Relaxed structures from a DFT study of Y on Hf's site next to Y on Hf's site in HfO2 (Pca21)

They can include metastable forms and reference structures, such as a clean host or a free molecule. Learned potentials proposed many of the starting structures, and made any amorphous part.

A periodic cell (Hf46O96Y2), relaxed in HSE06:
144
Lattice="-5.245 -10.0681 5.0615 -5.245 5.0341 -10.1229 5.245 -5.0341 -10.1229" pbc="T T T"
Hf -0.179 -1.176 -17.706
O -1.409 -4.835 -16.44
O -1.38 0.207 -16.419
O -0.686 -2.165 -15.881
O -3.33 -2.886 -15.839
Hf -2.477 -6.203 -15.187
Hf 0.16 -3.879 -15.174
Hf -2.432 -1.195 -15.172
O -3.865 -5.25 -13.857
O -1.244 -4.849 -13.897
O -3.835 -0.278 -13.927
O -1.22 0.198 -13.913
O -5.468 -7.737 -13.393
O -2.068 -7.242 -13.381
O 0.688 -2.864 -13.389
O -1.915 -2.164 -13.362
O -4.572 -2.913 -13.316
Hf 2.429 -3.89 -12.676
Hf -0.167 -1.173 -12.665
Hf -2.796 1.158 -12.654
Hf -2.661 -8.994 -12.568
Hf -0.21 -6.22 -12.648
Hf -2.782 -3.825 -12.629
Hf -5.397 -5.932 -12.482
O -4.013 -10.251 -11.363
O -1.38 -9.916 -11.355
O 1.135 -5.216 -11.397
O -1.441 -4.859 -11.376
O 3.695 -4.913 -11.413
O -4.014 -0.189 -11.393
O -1.376 0.191 -11.389
O -4.015 -5.115 -11.296
O -3.415 -7.823 -10.981
O -0.769 -7.25 -10.859
O -0.702 -2.171 -10.864
O -5.941 -7.119 -10.784
O 1.908 -2.851 -10.848
O -3.315 -2.82 -10.817
O -5.94 -2.135 -10.826
O -3.323 2.165 -10.833
Hf -2.468 -11.288 -10.086
Hf -5.092 -8.869 -10.129
Hf 0.182 -8.903 -10.105
Hf -2.466 -6.192 -10.11
Hf 2.769 -6.245 -10.102
Hf 0.173 -3.846 -10.128
Hf -2.432 -1.147 -10.115
Hf -5.061 1.175 -10.1
Hf -5.072 -3.762 -10.022
O -3.856 -10.232 -8.866
O -1.234 -9.872 -8.861
O 1.331 -5.276 -8.862
O -1.215 -4.835 -8.859
O -1.198 0.196 -8.866
O -3.819 -5.198 -8.822
O 3.916 -4.944 -8.815
O -6.43 -4.844 -8.832
O -3.824 -0.187 -8.843
O -6.462 0.202 -8.844
O -1.959 -12.217 -8.298
O -4.529 -7.868 -8.344
O 0.686 -7.915 -8.298
O -7.165 -7.196 -8.286
O -1.923 -7.201 -8.336
O -4.51 -2.829 -8.268
O 0.845 -2.835 -8.336
O -7.126 -2.178 -8.34
O -1.861 -2.189 -8.332
O -4.527 2.191 -8.295
O 3.287 -7.218 -8.212
Hf -0.182 -11.237 -7.596
Hf -2.803 -8.877 -7.613
Hf 2.44 -8.905 -7.564
Hf -5.404 -6.19 -7.577
Hf -0.196 -6.226 -7.6
Hf 2.406 -4.016 -7.572
Hf -8.023 -3.856 -7.569
Hf -2.766 -3.853 -7.568
Hf -0.151 -1.175 -7.595
Hf -5.424 -1.147 -7.567
Hf -2.781 1.179 -7.579
O -4.014 -10.254 -6.35
O -1.389 0.166 -6.365
O 1.19 -10.23 -6.305
O -1.421 -9.784 -6.335
O -9.095 -5.267 -6.337
O 1.238 -5.264 -6.337
O -4.001 -5.231 -6.314
O -1.392 -4.859 -6.337
O -6.583 -4.8 -6.303
O -4.026 -0.181 -6.326
O -0.792 -12.117 -5.867
O -3.343 -7.889 -5.795
O -5.962 -7.193 -5.773
O -0.7 -7.198 -5.772
O -3.333 -2.864 -5.787
O 1.943 -2.875 -5.821
O -8.562 -2.777 -5.842
O -0.69 -2.188 -5.799
O -3.33 2.145 -5.762
O -5.939 -2.136 -5.745
Y 0.072 -13.969 -5.186
Hf -2.465 -11.184 -5.17
Hf -5.083 -8.885 -5.08
Hf -7.701 -6.174 -5.061
Hf -2.45 -6.205 -5.057
Hf -5.064 -3.85 -5.061
Hf 0.186 -3.873 -5.058
Hf -2.449 -1.169 -5.061
Hf 0.153 -8.884 -5.044
O -1.306 0.264 -3.861
O -3.82 -10.282 -3.807
O -1.263 -9.898 -3.782
O -3.833 -5.232 -3.791
O -6.429 -4.871 -3.774
O -1.21 -4.871 -3.812
O -3.888 -0.226 -3.798
O -9.075 -5.082 -3.721
O -1.638 -12.423 -3.265
O -4.551 -7.912 -3.272
O -1.917 -7.214 -3.253
O 0.768 -2.984 -3.326
O -1.991 -2.241 -3.336
O -7.175 -7.188 -3.217
O -4.617 -2.891 -3.218
Hf -2.829 -8.873 -2.533
Hf -5.394 -6.243 -2.516
Hf -0.166 -6.198 -2.531
Hf -2.809 -3.867 -2.536
Y -0.146 -1.216 -2.532
O -4.024 -10.259 -1.282
O -4.041 -5.234 -1.254
O -1.408 -4.837 -1.277
O -1.434 -9.808 -1.228
O -3.349 -7.86 -0.753
O -5.962 -7.218 -0.709
O -3.365 -2.875 -0.729
O -0.745 -2.198 -0.558
Hf -2.466 -11.258 0.039
Hf -5.078 -8.906 0.014
Hf -2.451 -6.197 0.001
O -3.785 -10.172 1.209
O -3.831 -5.222 1.271
O -4.558 -7.895 1.826

A periodic cell (Hf46O96Y2, charge -2), relaxed in HSE06:
144
Lattice="-5.245 -10.0681 5.0615 -5.245 5.0341 -10.1229 5.245 -5.0341 -10.1229" pbc="T T T"
Hf -0.171 -1.167 -17.697
O -1.407 -4.842 -16.435
O -1.378 0.214 -16.443
O -0.7 -2.157 -15.89
O -3.304 -2.897 -15.848
Hf -2.455 -6.209 -15.18
Hf 0.169 -3.852 -15.18
Hf -2.46 -1.158 -15.18
O -3.84 -5.238 -13.913
O -1.217 -4.843 -13.921
O -3.785 -0.229 -13.86
O -1.2 0.185 -13.919
O -4.545 -7.91 -13.366
O -1.951 -7.183 -13.358
O -4.544 -2.892 -13.358
O 0.711 -2.853 -13.374
O -1.903 -2.183 -13.357
Hf -5.41 -6.216 -12.65
Hf -0.171 -6.206 -12.662
Hf -2.791 -3.862 -12.655
Hf 2.456 -3.857 -12.661
Hf -0.168 -1.172 -12.652
Hf -2.79 -8.893 -12.649
Hf -2.791 1.173 -12.63
O -4.02 -10.254 -11.383
O -1.407 -9.871 -11.386
O -4.018 -5.231 -11.391
O 1.223 -5.225 -11.403
O -1.403 -4.835 -11.389
O 3.844 -4.837 -11.389
O -4.003 -0.206 -11.367
O -1.385 0.19 -11.388
O -0.708 -7.206 -10.852
O -3.319 -7.902 -10.834
O -5.909 -7.184 -10.822
O -3.324 -2.871 -10.844
O 1.922 -2.869 -10.84
O -5.956 -2.218 -10.825
O -0.698 -2.166 -10.841
O -3.3 2.142 -10.763
Hf -2.444 -11.238 -10.118
Hf -5.069 -8.889 -10.115
Hf 0.177 -8.891 -10.095
Hf -2.439 -6.211 -10.125
Hf 2.792 -6.199 -10.098
Hf -5.068 -3.875 -10.12
Hf 0.171 -3.864 -10.125
Hf -2.453 -1.174 -10.129
Hf -5.078 1.16 -10.123
O -3.831 -10.249 -8.857
O -3.833 -5.233 -8.861
O 1.391 -5.216 -8.875
O -6.458 -4.837 -8.85
O -1.213 -4.846 -8.868
O 4.031 -4.847 -8.853
O -3.848 -0.195 -8.854
O -1.235 0.198 -8.876
O -1.216 -9.881 -8.848
O -6.465 0.2 -8.82
O -1.928 -12.215 -8.288
O -4.537 -7.901 -8.294
O -7.147 -7.209 -8.315
O -1.916 -7.221 -8.332
O 3.315 -7.182 -8.269
O -4.55 -2.866 -8.316
O 0.704 -2.859 -8.321
O -7.17 -2.169 -8.293
O -1.929 -2.175 -8.344
O -4.563 2.176 -8.297
O 0.678 -7.925 -8.234
Hf -0.167 -11.242 -7.587
Hf -2.787 -8.894 -7.585
Hf 2.449 -8.885 -7.57
Hf -5.416 -6.207 -7.586
Hf -0.176 -6.207 -7.566
Hf -8.04 -3.863 -7.586
Hf -2.798 -3.864 -7.591
Hf 2.446 -3.864 -7.582
Hf -5.42 -1.176 -7.583
Hf -0.185 -1.163 -7.611
Hf -2.807 1.193 -7.605
O 1.29 -5.302 -6.365
O -1.477 -4.919 -6.369
O -1.409 0.274 -6.353
O -4.023 -10.265 -6.329
O 1.216 -10.269 -6.312
O -1.405 -9.887 -6.322
O -9.267 -5.224 -6.312
O -4.052 -5.208 -6.345
O -6.663 -4.853 -6.327
O -4.04 -0.169 -6.337
O -0.755 -2.06 -5.884
O -0.696 -12.243 -5.779
O -3.331 -7.91 -5.776
O -5.948 -7.203 -5.771
O -0.706 -7.228 -5.776
O -8.574 -2.869 -5.77
O -3.332 -2.855 -5.792
O 1.989 -2.819 -5.84
O -5.968 -2.173 -5.792
O -3.335 2.187 -5.781
Hf 0.17 -13.932 -5.054
Hf -2.445 -11.252 -5.059
Hf -5.071 -8.895 -5.057
Hf 0.17 -8.898 -5.051
Hf -5.076 -3.861 -5.055
Hf -2.433 -1.142 -5.093
Hf -7.7 -6.206 -5.047
Hf -2.465 -6.216 -5.029
Y 0.131 -3.832 -5.034
O -3.831 -10.258 -3.811
O -1.209 -9.901 -3.797
O -3.936 -5.305 -3.836
O -9.094 -5.228 -3.788
O -1.225 -4.995 -3.777
O -6.495 -4.821 -3.792
O -3.84 -0.162 -3.807
O -1.222 0.27 -3.81
O -1.826 -2.088 -3.37
O -1.901 -12.252 -3.264
O -4.598 -2.813 -3.313
O -4.567 -7.929 -3.218
O -1.921 -7.267 -3.237
O -7.167 -7.182 -3.228
O 0.754 -2.839 -3.089
Hf -2.8 -8.913 -2.518
Hf -5.405 -6.191 -2.526
Hf -0.162 -6.228 -2.509
Y -2.752 -3.842 -2.511
Hf -0.18 -1.151 -2.536
O -4.036 -10.251 -1.272
O -1.403 -9.896 -1.268
O -4.054 -5.263 -1.206
O -1.326 -4.911 -1.186
O -3.316 -7.906 -0.703
O -5.949 -7.185 -0.687
O -0.733 -2.185 -0.73
O -3.364 -2.839 -0.56
Hf -2.446 -11.247 0.001
Hf -5.075 -8.881 -0.014
Hf -2.451 -6.209 0.018
O -3.842 -10.258 1.263
O -3.834 -5.226 1.297
O -4.537 -7.896 1.823

A periodic cell (Hf46O96Y2), relaxed in DD-r2SCAN (21.2% exact exchange):
144
Lattice="-5.2256 -10.0338 5.043 -5.2256 5.0169 -10.086 5.2256 -5.0169 -10.086" pbc="T T T"
Hf -0.178 -1.175 -17.65
O -1.396 -4.817 -16.387
O -1.368 0.207 -16.369
O -3.312 -2.889 -15.775
O -0.677 -2.155 -15.817
Hf -2.468 -6.183 -15.138
Hf 0.159 -3.872 -15.125
Hf -2.424 -1.194 -15.124
O -1.246 -4.831 -13.853
O -3.829 -0.288 -13.885
O -1.224 0.198 -13.871
O -3.857 -5.24 -13.817
O -5.431 -7.734 -13.326
O -2.065 -7.213 -13.326
O -4.563 -2.916 -13.26
O 0.677 -2.865 -13.333
O -1.915 -2.152 -13.307
Hf -0.209 -6.202 -12.609
Hf 2.419 -3.882 -12.636
Hf -2.769 -3.817 -12.589
Hf -0.166 -1.17 -12.626
Hf -2.784 1.146 -12.614
Hf -2.656 -8.967 -12.531
Hf -5.373 -5.916 -12.446
O 1.136 -5.209 -11.361
O 3.682 -4.898 -11.38
O -3.992 -0.199 -11.358
O -1.365 0.192 -11.355
O -3.993 -10.226 -11.328
O -1.371 -9.88 -11.323
O -3.993 -5.108 -11.265
O -1.429 -4.841 -11.341
O -3.397 -7.807 -10.934
O -0.76 -7.221 -10.813
O 1.909 -2.853 -10.801
O -3.296 -2.823 -10.771
O -0.693 -2.16 -10.819
O -5.912 -2.124 -10.781
O -3.305 2.146 -10.788
O -5.913 -7.091 -10.739
Hf -2.46 -11.25 -10.056
Hf 0.18 -8.878 -10.075
Hf -5.075 -8.844 -10.098
Hf -2.457 -6.173 -10.079
Hf 2.754 -6.225 -10.073
Hf 0.171 -3.84 -10.098
Hf -2.424 -1.146 -10.085
Hf -5.044 1.164 -10.07
Hf -5.054 -3.757 -9.994
O -3.85 -10.207 -8.841
O -1.238 -9.836 -8.837
O 1.319 -5.266 -8.837
O -3.813 -5.19 -8.798
O 3.894 -4.928 -8.792
O -6.413 -4.827 -8.807
O -1.217 -4.817 -8.833
O -3.818 -0.197 -8.818
O -6.446 0.203 -8.819
O -1.201 0.197 -8.84
O -1.959 -12.17 -8.26
O -4.52 -7.854 -8.306
O 0.677 -7.9 -8.263
O -7.146 -7.169 -8.25
O -1.924 -7.173 -8.299
O 0.837 -2.833 -8.302
O -7.107 -2.166 -8.304
O -1.861 -2.179 -8.295
O -4.517 2.168 -8.257
O 3.267 -7.189 -8.173
O -4.502 -2.832 -8.233
Hf -0.181 -11.2 -7.575
Hf -2.793 -8.854 -7.591
Hf -5.385 -6.171 -7.556
Hf -0.195 -6.209 -7.577
Hf 2.398 -4.008 -7.552
Hf -0.15 -1.173 -7.573
Hf -2.77 1.168 -7.558
Hf 2.432 -8.881 -7.543
Hf -7.992 -3.848 -7.548
Hf -2.757 -3.846 -7.547
Hf -5.403 -1.146 -7.547
O -3.994 -10.228 -6.334
O 1.193 -10.204 -6.29
O -1.409 -9.749 -6.319
O -9.054 -5.257 -6.32
O 1.24 -5.257 -6.321
O -3.98 -5.223 -6.298
O -6.552 -4.783 -6.288
O -1.381 -4.84 -6.32
O -4.003 -0.19 -6.31
O -1.374 0.169 -6.348
O -0.777 -12.067 -5.837
O -3.325 -7.874 -5.767
O -3.315 -2.866 -5.761
O 1.942 -2.877 -5.794
O -8.519 -2.78 -5.814
O -0.681 -2.177 -5.771
O -5.933 -7.167 -5.746
O -0.691 -7.171 -5.745
O -5.909 -2.125 -5.717
O -3.31 2.126 -5.734
Y 0.071 -13.924 -5.172
Hf -2.456 -11.15 -5.156
Hf -5.065 -8.861 -5.066
Hf 0.152 -8.861 -5.032
Hf -7.672 -6.157 -5.047
Hf -2.442 -6.186 -5.045
Hf 0.184 -3.867 -5.046
Hf -5.046 -3.843 -5.049
Hf -2.441 -1.168 -5.049
O -1.309 0.266 -3.855
O -3.811 -10.257 -3.799
O -1.264 -9.868 -3.774
O -3.826 -5.225 -3.784
O -6.412 -4.853 -3.768
O -1.214 -4.853 -3.804
O -3.882 -0.236 -3.791
O -9.048 -5.079 -3.713
O -4.541 -7.898 -3.253
O 0.756 -2.991 -3.307
O -1.993 -2.23 -3.319
O -1.622 -12.388 -3.246
O -7.154 -7.161 -3.198
O -1.916 -7.187 -3.236
O -4.606 -2.894 -3.2
Hf -2.818 -8.848 -2.528
Hf -5.374 -6.222 -2.513
Hf -0.165 -6.18 -2.527
Hf -2.798 -3.861 -2.534
Y -0.145 -1.216 -2.529
O -4 -10.235 -1.284
O -4.019 -5.226 -1.257
O -1.395 -4.818 -1.279
O -1.419 -9.772 -1.23
O -3.331 -7.845 -0.744
O -5.933 -7.187 -0.698
O -3.345 -2.878 -0.721
O -0.735 -2.185 -0.544
Hf -2.457 -11.22 0.032
Hf -5.06 -8.88 0.008
Hf -2.442 -6.177 -0.005
O -3.776 -10.145 1.198
O -3.825 -5.215 1.259
O -4.549 -7.881 1.829

A periodic cell (Hf46O96Y2, charge -2), relaxed in DD-r2SCAN (21.2% exact exchange):
144
Lattice="-5.2256 -10.0338 5.043 -5.2256 5.0169 -10.086 5.2256 -5.0169 -10.086" pbc="T T T"
Hf -0.171 -1.16 -17.633
O -1.395 -4.819 -16.378
O -1.366 0.22 -16.386
O -3.286 -2.894 -15.779
O -0.692 -2.141 -15.82
Hf -2.447 -6.185 -15.126
Hf 0.167 -3.84 -15.127
Hf -2.452 -1.153 -15.125
O -3.835 -5.226 -13.865
O -1.222 -4.82 -13.874
O -1.204 0.191 -13.87
O -3.778 -0.233 -13.811
O -4.536 -7.89 -13.305
O -1.952 -7.15 -13.297
O -4.534 -2.89 -13.298
O 0.701 -2.851 -13.313
O -1.903 -2.167 -13.296
Hf -2.78 -8.863 -12.604
Hf -5.39 -6.192 -12.606
Hf -0.171 -6.181 -12.618
Hf -2.782 -3.851 -12.611
Hf 2.446 -3.845 -12.616
Hf -0.168 -1.165 -12.608
Hf -2.78 1.166 -12.585
O -3.995 -5.218 -11.353
O 1.226 -5.214 -11.363
O -3.998 -10.224 -11.343
O -1.395 -9.832 -11.346
O -1.391 -4.812 -11.35
O 3.838 -4.813 -11.35
O -3.981 -0.21 -11.327
O -1.373 0.195 -11.348
O -3.302 -7.882 -10.783
O -0.699 -7.174 -10.802
O -5.881 -7.149 -10.77
O -3.306 -2.869 -10.793
O 1.921 -2.867 -10.788
O -5.928 -2.202 -10.773
O -0.689 -2.151 -10.789
O -3.281 2.127 -10.712
Hf -2.438 -11.197 -10.083
Hf -5.052 -8.86 -10.079
Hf 0.173 -8.863 -10.059
Hf -2.432 -6.187 -10.09
Hf 2.78 -6.175 -10.062
Hf -5.05 -3.863 -10.085
Hf 0.169 -3.852 -10.089
Hf -2.445 -1.168 -10.093
Hf -5.06 1.156 -10.088
O -3.826 -10.219 -8.826
O -1.221 -9.842 -8.818
O -3.828 -5.221 -8.831
O 1.376 -5.205 -8.844
O -6.443 -4.814 -8.82
O -1.219 -4.823 -8.838
O 4.007 -4.824 -8.823
O -3.843 -0.2 -8.824
O -6.45 0.207 -8.792
O -1.239 0.204 -8.847
O -4.528 -7.881 -8.252
O -7.129 -7.176 -8.273
O -1.917 -7.188 -8.291
O -4.541 -2.864 -8.274
O 0.694 -2.857 -8.277
O -7.151 -2.153 -8.252
O -1.929 -2.159 -8.301
O -4.553 2.161 -8.256
O -1.93 -12.164 -8.245
O 0.667 -7.905 -8.193
O 3.295 -7.148 -8.226
Hf -0.166 -11.202 -7.561
Hf -2.777 -8.866 -7.558
Hf -5.396 -6.183 -7.56
Hf -8.01 -3.851 -7.56
Hf -2.789 -3.852 -7.565
Hf 2.436 -3.853 -7.555
Hf -5.4 -1.169 -7.558
Hf -0.185 -1.155 -7.585
Hf -2.797 1.187 -7.58
Hf 2.44 -8.856 -7.545
Hf -0.176 -6.183 -7.541
O -4.001 -10.236 -6.308
O 1.219 -10.239 -6.292
O -1.393 -9.847 -6.302
O 1.291 -5.29 -6.344
O -9.226 -5.211 -6.291
O -4.031 -5.196 -6.323
O -1.467 -4.898 -6.349
O -6.631 -4.83 -6.306
O -4.018 -0.173 -6.317
O -1.397 0.281 -6.335
O -0.744 -2.038 -5.851
O -3.312 -2.852 -5.759
O 1.991 -2.818 -5.807
O -5.94 -2.158 -5.761
O -0.688 -12.193 -5.746
O -3.313 -7.891 -5.744
O -5.921 -7.17 -5.739
O -0.698 -7.196 -5.744
O -8.536 -2.866 -5.738
O -3.318 2.172 -5.749
Hf -2.426 -1.133 -5.077
Hf 0.168 -13.886 -5.037
Hf -2.438 -11.21 -5.042
Hf -5.054 -8.865 -5.041
Hf 0.168 -8.869 -5.035
Hf -7.672 -6.182 -5.03
Hf -2.457 -6.192 -5.013
Hf -5.059 -3.85 -5.039
Y 0.129 -3.818 -5.018
O -3.826 -10.228 -3.8
O -1.214 -9.86 -3.785
O -3.929 -5.293 -3.825
O -9.069 -5.215 -3.777
O -1.226 -4.975 -3.766
O -6.479 -4.799 -3.781
O -3.835 -0.166 -3.795
O -1.227 0.278 -3.801
O -4.592 -2.811 -3.289
O -1.827 -2.068 -3.348
O -1.902 -12.202 -3.241
O -4.558 -7.909 -3.194
O -1.921 -7.234 -3.214
O -7.149 -7.149 -3.205
O 0.741 -2.838 -3.061
Hf -2.789 -8.884 -2.512
Hf -5.386 -6.169 -2.518
Hf -0.162 -6.204 -2.502
Y -2.742 -3.828 -2.504
Hf -0.179 -1.143 -2.528
O -4.012 -10.222 -1.27
O -1.39 -9.855 -1.266
O -4.034 -5.25 -1.204
O -1.314 -4.89 -1.184
O -3.298 -7.887 -0.689
O -5.922 -7.153 -0.672
O -0.726 -2.169 -0.716
O -3.344 -2.838 -0.542
Hf -2.438 -11.204 -0.001
Hf -5.057 -8.852 -0.017
Hf -2.443 -6.185 0.016
O -3.837 -10.228 1.256
O -3.829 -5.214 1.29
O -4.527 -7.877 1.828

A periodic cell (Hf46O96Y2), relaxed in r2SCAN:
144
Lattice="-5.2462 -10.0603 5.0588 -5.2462 5.0301 -10.1176 5.2462 -5.0301 -10.1176" pbc="T T T"
Hf -0.18 -1.179 -17.706
O -1.406 -4.828 -16.436
O -1.377 0.21 -16.417
O -0.678 -2.162 -15.866
O -3.323 -2.895 -15.823
Hf -2.479 -6.201 -15.186
Hf 0.16 -3.883 -15.174
Hf -2.432 -1.198 -15.174
O -3.869 -5.256 -13.858
O -1.247 -4.842 -13.894
O -3.839 -0.293 -13.927
O -1.225 0.201 -13.912
O -5.439 -7.755 -13.363
O -2.074 -7.234 -13.367
O 0.678 -2.873 -13.374
O -4.583 -2.923 -13.301
O -1.924 -2.159 -13.348
Hf -0.211 -6.219 -12.65
Hf 2.427 -3.892 -12.68
Hf -0.167 -1.173 -12.668
Hf -2.796 1.149 -12.657
Hf -2.668 -8.992 -12.571
Hf -2.782 -3.827 -12.632
Hf -5.396 -5.928 -12.487
O -4.014 -10.255 -11.363
O -1.38 -9.904 -11.357
O 1.138 -5.224 -11.397
O -1.438 -4.85 -11.374
O 3.693 -4.91 -11.416
O -4.011 -0.202 -11.393
O -1.374 0.194 -11.389
O -4.011 -5.123 -11.297
O -3.404 -7.83 -10.963
O -0.693 -2.165 -10.851
O -0.758 -7.239 -10.844
O -5.932 -7.109 -10.767
O 1.918 -2.86 -10.834
O -3.306 -2.83 -10.804
O -5.933 -2.13 -10.815
O -3.316 2.151 -10.821
Hf -2.469 -11.281 -10.09
Hf -5.095 -8.867 -10.131
Hf 0.182 -8.902 -10.108
Hf -2.465 -6.189 -10.113
Hf 2.766 -6.242 -10.107
Hf 0.173 -3.849 -10.133
Hf -2.432 -1.148 -10.119
Hf -5.062 1.167 -10.104
Hf -5.072 -3.765 -10.027
O -3.862 -10.236 -8.867
O -1.24 -9.86 -8.864
O 1.326 -5.286 -8.865
O -1.217 -4.826 -8.858
O -1.201 0.2 -8.867
O -3.822 -5.207 -8.823
O 3.911 -4.941 -8.818
O -6.434 -4.837 -8.833
O -3.829 -0.2 -8.844
O -6.467 0.206 -8.845
O -1.969 -12.202 -8.286
O -4.542 -7.875 -8.329
O 0.678 -7.922 -8.287
O -7.178 -7.187 -8.274
O -1.933 -7.191 -8.324
O -4.521 -2.839 -8.259
O 0.841 -2.842 -8.325
O -7.138 -2.172 -8.33
O -1.87 -2.185 -8.319
O -4.536 2.175 -8.283
O 3.278 -7.211 -8.198
Hf -0.183 -11.229 -7.602
Hf -2.806 -8.877 -7.619
Hf 2.44 -8.906 -7.569
Hf -5.406 -6.187 -7.582
Hf -0.198 -6.226 -7.604
Hf 2.405 -4.023 -7.577
Hf -8.024 -3.859 -7.574
Hf -2.768 -3.856 -7.573
Hf -0.151 -1.175 -7.6
Hf -5.426 -1.149 -7.573
Hf -2.782 1.171 -7.584
O -4.013 -10.256 -6.353
O -1.384 0.17 -6.367
O 1.193 -10.232 -6.308
O -1.418 -9.769 -6.339
O -9.093 -5.274 -6.339
O 1.242 -5.273 -6.34
O -4.001 -5.238 -6.316
O -1.39 -4.851 -6.338
O -6.582 -4.793 -6.306
O -4.023 -0.193 -6.328
O -0.778 -12.096 -5.855
O -3.336 -7.894 -5.784
O -5.956 -7.186 -5.763
O -0.691 -7.189 -5.761
O -3.326 -2.872 -5.779
O 1.951 -2.884 -5.81
O -8.551 -2.787 -5.834
O -0.681 -2.183 -5.787
O -3.322 2.131 -5.751
O -5.932 -2.131 -5.735
Y 0.072 -13.96 -5.189
Hf -2.464 -11.177 -5.176
Hf -5.084 -8.883 -5.086
Hf 0.153 -8.883 -5.051
Hf -7.701 -6.173 -5.066
Hf -2.451 -6.202 -5.063
Hf -5.066 -3.852 -5.067
Hf 0.186 -3.877 -5.065
Hf -2.451 -1.171 -5.068
O -1.311 0.271 -3.867
O -3.822 -10.288 -3.809
O -1.267 -9.889 -3.787
O -3.838 -5.241 -3.794
O -6.434 -4.865 -3.779
O -1.215 -4.864 -3.815
O -3.893 -0.239 -3.801
O -9.082 -5.092 -3.725
O -1.642 -12.416 -3.252
O -4.56 -7.918 -3.263
O 0.756 -3.001 -3.316
O -2.004 -2.236 -3.33
O -7.185 -7.18 -3.207
O -1.926 -7.206 -3.244
O -4.625 -2.9 -3.21
Hf -2.83 -8.872 -2.54
Hf -5.396 -6.239 -2.524
Hf -0.166 -6.196 -2.539
Hf -2.81 -3.871 -2.544
Y -0.146 -1.217 -2.541
O -4.021 -10.263 -1.286
O -4.039 -5.241 -1.259
O -1.404 -4.829 -1.281
O -1.431 -9.797 -1.232
O -3.342 -7.865 -0.745
O -5.955 -7.207 -0.7
O -3.356 -2.886 -0.723
O -0.736 -2.191 -0.545
Hf -2.466 -11.252 0.029
Hf -5.079 -8.904 0.004
Hf -2.451 -6.193 -0.008
O -3.787 -10.172 1.202
O -3.836 -5.231 1.265
O -4.57 -7.902 1.836
